compound & space group & case & method & remark & lowest zone-centre optic mode frequency (negative when imaginary) [cm^-1] \\
\hline
Gd3RbK2S6 & C2/m & - & PBEsol & - & 78.78 \\
AlCoMn2 & F-43m & biaxially strained by +1.5% in the (110) plane & r2SCAN & doubtful: the run may have ended in a false, metastable or unconverged electronic or spin state & 151.3 \\
Heusler Co2MnTi & - & - & r2SCAN & doubtful & 229.1 \\
AsBaGaRh2 & I4mm & biaxially strained by +1% in the (100) plane & r2SCAN & - & 85.09 \\